Simulation summary

Task: estimate the DFT-HSE06 result for substitutional F on the O site paired with substitutional Y on the Al site in alpha-Al2O3 (charge 0, spin 1/2, about C1 symmetry, nucleus: F with 2 Al at 1.72 to 1.86 Å and 1 Y at 2.12 Å, part of the defect, 2.12 Å from the atom with the most spin) (remark: this charge is never the stable one).
Answer: net unpaired spin inside the atomic Voronoi polyhedron 0.114 electrons, s-projected spin magnetization within the atom's PAW sphere 0.005 electrons and p-orbital spin population in the atom's PAW sphere 0.029 electrons